DFT results

crystal	space group	case	method	remark	result
gaseous SCl⁺	-	triplet, cation of: sulfur monochloride	B2GP-PLYP-D3(BJ)//ωB97X-D3(BJ)	the singlet is spin-contaminated, so the true gap is probably about twice this	relative electronic energy of the singlet (triplet = 0) 0.35 eV
reaction AlCpI2* → AlCpI* + I* on Al-terminated θ-CuAl2(001)	-	-	harmonic transition-state theory on RPBE//rev-vdW-DF2	-	log10(k$_{rev}$/s⁻¹) at 300 °C, per site at unit coverages 11.5; log10 of the reactive sticking probability at 300 °C 0.0
amorphous SiO$_2$ with 4.1 OH/nm²	-	reaction O-[C5H15N2Si]* + Ru(EtCp)2 → O-Ru(EtCp)* + [C5H15N2Si]EtCp (Ru(EtCp)2 = bis(ethylcyclopentadienyl)ruthenium) at a full inhibitor layer of tris(dimethylamino)(methyl)silane (bound by SiMe(NMe2)3 + H* → SiC5H15N2* + C2H7N; 1.4 per nm²), 1.45 nm² cell, gas at 10 Pa	transition-state theory on rev-vdW-DF2//r2SCAN+rVV10	not checked against measurements; from a constrained structure, not a true saddle; one patch of a glass that a learned potential made; the final products' energy is unknown; the slab has a lower form; with estimated vibrations	log₁₀ of the net reaction rate per surface site (s⁻¹) at 150 °C, side reactions ignored -52.2; log₁₀ of the net reaction rate per surface site (s⁻¹) at 250 °C, side reactions ignored -42.9; log₁₀ of the net reaction rate per surface site (s⁻¹) at 350 °C, side reactions ignored -36.5
bare Ru(0001)	-	reaction SiH3(NiPr2) → SiH2(NiPr2)* + H* (SiH3(NiPr2) = (diisopropylamino)silane) at a full inhibitor layer of (dimethylamino)trimethylsilane (bound by SiMe3(NMe2) → SiC5H14N* + ½ H2; 1.9 per nm²), 1.57 nm² cell, gas at 10 Pa	transition-state theory on r2SCAN+rVV10	not checked against measurements; other bonds change too; the inhibitors move aside, over an unknown barrier; with estimated vibrations	log₁₀ of the net reaction rate per surface site (s⁻¹) at 150 °C, side reactions ignored 4.3; log₁₀ of the net reaction rate per surface site (s⁻¹) at 250 °C, side reactions ignored 4.3; log₁₀ of the net reaction rate per surface site (s⁻¹) at 350 °C, side reactions ignored 4.3
neodymium-doped tetragonal ZrO$_2$ (space group P42/nmc) with Nd on 6.25% of its cation sites and compensating vacancies on 1.56% of its O sites	-	stress-free, one quasi-random Zr30Nd2O63 cell	DFT-LDA	not checked against measurements; the cell is held, and may deform if free	one third of the trace of the optical dielectric tensor 5.53
a free-standing (010) film of 2 cation layers cut from polar orthorhombic (Pca21) HfO2	-	polar axis c, with 2 H2O taken up on each face per 26 Å² cell	HSE06 on r2SCAN+rVV10 geometries	this method missed its lab check; sensitive to the arrangement of H; the k-mesh can miss a band edge	ionisation potential from the bulk valence band maximum averaged over the two faces 7.81 eV
gaseous WOBr4	-	10 Pa in 100 Pa of N2	unimolecular rate theory on CCSD(T)//PBE0-D3(BJ)	the same calculation in ωB97M-V missed its lab check on main-group rates	log10 of an upper bound on the total one-step unimolecular decomposition rate in s⁻¹ at 100 °C -10.6; log10 of an upper bound on the total one-step unimolecular decomposition rate in s⁻¹ at 200 °C -5.3; log10 of an upper bound on the total one-step unimolecular decomposition rate in s⁻¹ at 300 °C -2.1; log10 of an upper bound on the total one-step unimolecular decomposition rate in s⁻¹ at 400 °C 0.0; T(k$_{tot}$,upper = 0.01 s⁻¹) for one-step unimolecular decomposition 305 °C
non-crystalline In–Ga–Zn oxide with [In]:[Ga]:[Zn] = 1:3:6	-	Zn atom (bonded to 4 O; 3.72 Å from the defect) at an O vacancy holding one H (charge -1; as H on metal; the missing O was bonded to 1 Ga and 3 Zn; nearest metals Ga at 1.7 Å, Zn at 2.0 Å, Zn at 2.7 Å, Zn at 3.1 Å and Zn at 3.2 Å)	r²SCAN	such values missed their lab check; a learned potential made the glass; it may ionize in a larger cell; metals trap two of the electrons, and in HSE06 such forms are almost never as stable as charge +1; the sign means little, as η is near 1	nuclear quadrupole coupling constant C_Q of ⁶⁷Zn 32.3 MHz; electric-field-gradient (EFG) asymmetry η 0.95
Si on Hf's site near the interface of amorphous HfO2 on amorphous InGaZnO4	-	2.5 Å into the amorphous HfO2 from interface 2, at a site bonded to 6 O	HSE	one site in one model; includes a wider rearrangement of the stack; this method missed its lab check	+2/0 CTL referenced to the VBM of amorphous InGaZnO$_4$ 1.45 eV; E$_C$ − E$_t$ (+2/0, a-InGaZnO$_4$) 1.17 eV; +2/0 CTL referenced to the VBM of amorphous HfO$_2$ 0.99 eV; E$_C$ − E$_t$ (+2/0, a-HfO$_2$) 4.57 eV
clean NiAl(110)	-	O atom (bonded to C and Ti) of intact adsorbed Ti(OMe)4, coverage 1.08 per nm²	r2SCAN ΔSCF on r2SCAN+rVV10 geometries	not checked against measurements	core-level O 1s binding-energy shift (relative to O bonded to C and Ti in gaseous Ti(OMe)4, after adding the adsorbate-free surface's work function) -0.80 eV; initial-state part of the O 1s shift (relative to O bonded to C and Ti in gaseous Ti(OMe)4, after adding the adsorbate-free surface's work function) 1.36 eV; final-state (screening) part of the O 1s shift (relative to O bonded to C and Ti in gaseous Ti(OMe)4, after adding the adsorbate-free surface's work function) -2.16 eV
the gas-phase dissociative ionization e⁻ + RuH(PF3) → RuH⁺ + PF3 + 2 e⁻	-	-	B2GP-PLYP-D3(BJ)//ωB97X-D3(BJ)	not checked against measurements; a ground state's spin is unsure	thermochemical threshold at 0 K 10.43 eV
isolated Ni⁰–In⁰ atom pair	-	lowest electronic state found, spin-unrestricted	scalar-relativistic Hartree-Fock	unlike r2SCAN's	net number of unpaired electrons at 0.7 Å 3; net number of unpaired electrons at 1.2 Å 3; net number of unpaired electrons at 1.3 Å 3; net number of unpaired electrons at 1.5 Å 3; net number of unpaired electrons at 1.6 Å 3; net number of unpaired electrons at 1.8 Å 3
CHCHCHC(C)C adsorbed on Ni/Si-terminated NiSi(111)	-	-	rev-vdW-DF2	this method missed its lab check	ΔE$_f$ [CH$_4$(g)/H$_2$(g) reference] 8.31 eV
polar orthorhombic (Pca2_1) HfO$_2$, Si on 3.12% of cation sites, uncompensated O vacancies on 3.12% of O sites	-	stress-free, one quasi-random Hf31SiO62 cell, single domain, axis 1 the long one and 3 along the polarization as counted from fluorite	r²SCAN	not checked against measurements	stiffness coefficient C44 91 GPa; stiffness coefficient C55 86 GPa; stiffness coefficient C66 120 GPa
substitutional F on the O site in amorphous In-Zn-O (In:Zn = 5:1)	-	at an O site originally bonded to In at 2.04 Å, In at 2.06 Å, In at 2.08 Å, Fermi level at the conduction band minimum, against ½F2 and ½O2	HSE06 (relaxed in HSE06)	a learned potential made the glass; not checked against measurements; one site in one model; the ion has left its site, so it's more like an interstitial near a neutral vacancy	formation energy in charge state -1 -0.10 eV
Ga_Si in IrSi(011) (Si-terminated, top-plane site)	-	axes b < a < c	rev-vdW-DF2	this method missed its lab check on pure metals	substitutional impurity formation energy (μ_Ga set by gaseous GaH$_3$ minus 3/2 H$_2$, μ_Si by bulk solid Si) -1.25 eV; segregation energy E$_{seg}$ with respect to the same type of site at a depth of 4.5 Å (negative if this site is favoured) -0.64 eV
O-O dimer formed by self-trapped holes (peroxide, defect charge +2) in an amorphous oxide with cation ratio In:Ga:Zn = 2:1:2	-	on atoms within a few Å of an O site at the top of the valence band, originally bonded to In at 2.02 Å, In at 2.08 Å, Zn at 2.14 Å	r²SCAN	a learned potential made the glass; not checked against measurements, and a related check on crystals missed; one site in one model; includes a lasting rearrangement of the glass; the holes would rather be in the valence band	transition level ε(2+/0) measured down from the CBM 1.26 eV; transition level ε(2+/0) measured from the VBM -0.10 eV
CH$_3$CC adsorbed on the Si-terminated Mo$_5$Si$_3$(110) surface	-	-	optB88-vdW//rev-vdW-DF2	the same calculation in rev-vdW-DF2 missed its lab check	ΔE$_f$ [CH$_4$(g)/H$_2$(g) reference] 3.03 eV
rhodium deposition on Rh(111) by thermal ALD cycles of an (EtCp)Rh(chd) dose, exposure to HI and a final H$_2$ step	-	doses: 10 Pa for 2 s then 100 Pa for 10 s then 100 Pa for 10 s, with 5 s purges, chd: 1,3-cyclohexadiene	a mean-field microkinetic model on rev-vdW-DF2 (worse than guessing on published processes)	this model missed its lab check; the model has no sink for the precursor's carbon, so any that stays limits growth; no growth of Rh; that may be false, as this functional puts deposition too far uphill	net Rh deposition per ALD cycle at 100 °C 0.00 atoms/nm²
polar orthorhombic ZrO$_2$ with Ce substituting for 3.12% of the cations	-	stress-free, one quasi-random Zr31CeO64 cell, single domain, axis 1 the long one and 3 along the polarization as counted from fluorite	r²SCAN	not checked against measurements	stiffness coefficient C11 349 GPa; stiffness coefficient C22 384 GPa; stiffness coefficient C33 376 GPa; stiffness coefficient C23 127 GPa; stiffness coefficient C13 103 GPa; stiffness coefficient C12 136 GPa
hydrogenated amorphous silicon nitride (SiN:H) with 20% H (modelled as Si44N62H26)	-	one CO2 molecule, at one cell's lowest site, centred 1.85 Å from the nearest atom of the undisturbed glass, closest contact O to H 2.11 Å	rev-vdW-DF2 on r2SCAN+rVV10 geometries	not checked against measurements; the glass is a bond-switching model; for the intact gas, which may also react with the glass	incorporation energy relative to the isolated gas species (negative if bound) 0.54 eV
thermal ALD of Mo on Mo(110) from Mo(CH2CHCHCH2)3, then NH3, then H2	-	doses: 10 Pa for 2 s then 100 Pa for 10 s then 100 Pa for 10 s, with 5 s purges	a mean-field microkinetic model on optB88-vdW//rev-vdW-DF2 (worse than guessing on published processes)	this model missed its lab check; the precursor already loosens a ligand as it lands; the model has no sink for the precursor's carbon, so any that stays limits growth; no growth of Mo, with solid MoC favoured; that may be false, as this functional puts deposition too far uphill	net Mo deposition per ALD cycle at 100 °C 0.00 atoms/nm²
Ga-Zn-O in the amorphous phase (Ga:Zn at. ratio 5:1)	-	Zn atom (bonded to 4 O at 1.88 to 2.11 Å), defect-free, quenched sample 2	HSE06 on r2SCAN geometries	such values missed their lab check; a learned potential made the glass	nuclear quadrupole coupling constant C_Q of ⁶⁷Zn 40.6 MHz
gaseous InCl2(dmae)	-	name: dichloro(2-dimethylaminoethoxo)indium	binary-encounter-Bethe (BEB) theory on Hartree-Fock orbitals with an ωB97M-V threshold	not checked against measurements	σ$_{ion}$ (total, electron impact, 10 eV) 0.0489 Å²; σ$_{ion}$ (total, electron impact, 12 eV) 0.327 Å²; σ$_{ion}$ (total, electron impact, 15 eV) 2.34 Å²; σ$_{ion}$ (total, electron impact, 20 eV) 6.90 Å²; σ$_{ion}$ (total, electron impact, 30 eV) 14.0 Å²; σ$_{ion}$ (total, electron impact, 50 eV) 20.6 Å²
gas-phase ion-pair process e⁻ + Ge(OH)$_4$ → Ge(OH)$_3$⁺ + OH⁻ + e⁻	-	-	r2SCAN-D4//ωB97X-D3(BJ)	not checked against measurements	thermochemical threshold at 0 K 10.43 eV
gaseous Ru(CO)(N2)	-	name: carbonyl(dinitrogen)ruthenium	ωB97M-V//ωB97X-D3(BJ)	-	Ru 4d component of the MO emptied upon vertical ionization 100 %; RMS radius of the orbital vacated by vertical ionization 1.1 Å
amorphous Si3N4 with 4.3 NH2 and 4.3 NH per nm²	-	reaction N-H* + PH2(tBu) → N-PH(tBu)* + H2 (PH2(tBu) = (tert-butyl)phosphine), 1.16 nm² cell, gas at 10 Pa	transition-state theory on optB88-vdW//r2SCAN+rVV10	r2SCAN+rVV10 missed its lab check on sticking probabilities; its edge-sharing tetrahedra may be unusually reactive; one patch of a glass that a learned potential made; the slab has a lower form; with estimated vibrations	log₁₀ of the net reaction rate per surface site (s⁻¹) at 150 °C, side reactions ignored -20.3; log₁₀ of the net reaction rate per surface site (s⁻¹) at 250 °C, side reactions ignored -16.7; log₁₀ of the net reaction rate per surface site (s⁻¹) at 350 °C, side reactions ignored -14.2; log₁₀ of the net reaction rate per surface site (s⁻¹) at 450 °C, side reactions ignored -12.4
the CsCl-type RuAl(110) / 28.6 O atoms per nm² / CsCl-type RuAl(110) junction	-	listed from the bottom up, close-packed rows parallel	LDA + Landauer transport	the same calculation in r2SCAN missed its lab check on sharp joins of pure metals; an idealized interface; tunneling, so only an order of magnitude; its magnetic state is unsure; a lower structure may exist	AR_↑ 357 fΩ m²; spin-resolved specific resistance (spin down) 357 fΩ m²
In-Zn-O in the amorphous phase (In:Zn at. ratio 1:1)	-	O atom (neighbours Zn at 1.99 Å (which has 4 O), Zn at 2.02 Å (4 O), Zn at 2.07 Å (4 O), In at 2.11 Å (5 O); 2.87 Å from the defect) at an O vacancy (charge +1; the missing O was bonded to 4 In; nearest metals In at 1.9 Å, In at 2.2 Å, In at 2.7 Å, In at 2.7 Å and Zn at 3.1 Å)	HSE06 on r2SCAN geometries	not checked against measurements; a learned potential made the glass; it may ionize in a larger cell; this form is never the stable one in HSE06	Fermi contact coupling A$_{iso}$ of ¹⁷O -70.2 MHz; ¹⁷O hyperfine principal value (smallest in magnitude) -58.4 MHz; intermediate-magnitude ¹⁷O A-tensor principal component -58.7 MHz; largest-magnitude principal value of the ¹⁷O hyperfine tensor -93.5 MHz
N on O's site in amorphous In-Ga-Zn oxide (In:Ga:Zn = 2:2:1)	-	at an O site originally bonded to Ga at 1.83 Å, Zn at 1.99 Å, In at 2.18 Å	HISS	a learned potential made the glass; not checked against measurements, and a related check on crystals missed; a single hole may be bound too weakly; one site in one model	transition level ε(1+/0) measured down from the CBM 1.34 eV; transition level ε(0/1-) measured down from the CBM 1.01 eV; transition level ε(1+/0) measured from the VBM 1.99 eV; transition level ε(0/1-) measured from the VBM 2.32 eV
gaseous SnMe3(SiMe3)	-	name: trimethyl(trimethylsilyl)tin	ωB97M-V//ωB97X-D3(BJ)	-	Si 3p component of the MO emptied upon vertical ionization 29 %; Sn 5p component of the MO emptied upon vertical ionization 28 %; C 2p component of the MO emptied upon vertical ionization 24 %; H 1s component of the MO emptied upon vertical ionization 10 %; RMS radius of the orbital vacated by vertical ionization 2.2 Å
rutile magnesium difluoride	P4$_2$/mnm, No. 136	Sb$_{\mathrm{Mg}}$, with the pure elements as reservoirs	r2SCAN with HSE06 band edges	not checked against measurements	formation energy ΔE$_f$ with the Fermi level at the center of the bandgap 6.49 eV; most stable charge state with the Fermi level at midgap 1 e